DFT results

According to r²SCAN, CaMg₂Tl₄Al₂ (C2/m) has a calculated band-gap energy of 0.00 eV. According to GW (G0W0 from r2SCAN), the Rb₂TiCl₄Br₂(100) surface (I4/mmm) (slab thickness = 7.1 Å) has a calculated E_g^dir of 5.539 eV. According to PBEsol, Sn_In in Au₃In₃Sb (R3̄) (substitution level 1/12) has a lattice parameter a of 8.266 Å, a lattice constant c of 17.05 Å, an average distance from the dopant site to its 5 nearest neighbors of 2.879 Å and a relative variation of the volume per atom of 0.225 %. At the r²SCAN level, CuRe₂Co₃Si₃ (Amm2) (remark: doubtful: the cell and its end members may not have kept one structure) shows a ReCoSi–CuCoSi mixing energy (P6̄2m endmembers as reference) of 86.11 meV atom⁻¹. At the PET-OMat-S (machine-learned potential) level, a neutral Se-on-S antisite (site 3 of 3) in Sn4S3SeTe4 (P3m1) (36-atom cell, from the pure elements) (remark: doubtful: it includes the strain energy of another functional's geometry) shows a formation energy E_f of -0.09 eV. At the r2SCAN+SOC level, Zn substituting for Ge (9-fold site) in LaNi6Ge4 (P-6m2) (1 in 12) shows a density of states within about 0.4 eV of the Fermi energy of 0.567 states/eV per atom. According to r2SCAN+D3(BJ), a sheet of Sb2SSeI2 (Pm) (1 layer) has a heat of formation of -0.41 eV/atom. According to PBEsol+DMFT, KMnCl₃ (potassium manganese chloride) (P2₁/m) (remark: not the ground state) has a long-time d-shell moment in the paramagnet (maximum over sites) of 4.858 μB and a maximum short-time (τ = 0) d-shell moment of 4.872 μB. According to PBEsol, the Ti₂AlC(112̄0) surface (R3m) (slab thickness = 9.1 Å) has a density of states within about 0.2 eV of the Fermi energy of 0.762 states/eV per atom. At the TASK level, Pt_Ru in Ru₂GaB (C2/c) (substitution level 1/12) shows a density of states within about 0.4 eV of the Fermi energy of 0.414 states/eV per atom. At the PBEsol+DMFT level, Sr₂NiPt₃Si₄ (P4̄m2) shows a calculated band-gap energy of 0.00 eV. According to PBEsol, the ordered Cd₀.₈Hg₀.₂S₀.₈Se₀.₂(010) surface (Cm) (slab thickness = 4.2 Å) has a surface energy γ of 0.31 J/m². At the MACE-MPA-0 (machine-learned potential) level, Se_Te (6-fold site) in a sheet of ordered As₂S₁.₅Te₁.₅ (substitution level 1/6) shows a substitution energy E_sub of -0.27 eV. At the PBEsol level, Vac_Fe[0] in FeCo₄Al₃ (P4/mmm) (32 atoms per supercell, pure elements as reference) shows a formation energy E_f of 2.28 eV. At the PBEsol level, NbVO₅ (P2₁/m) shows a lowest zone-centre optic mode frequency (negative when imaginary) of 40.87 cm⁻¹. At the PBEsol level, La_Ta in rhombohedral Ba₂BiTaO₆ (substitution level 1/4) shows a substitution energy E_sub of 3.57 eV.